{"compound": "trigonal Ag2F(10-10)/tetragonal GeO2(100) stack", "method": "r²SCAN+rVV10", "shortest nearest-neighbor distance across the interface [Å]": 1.82, "interface dipole Δ [eV]": -1.02}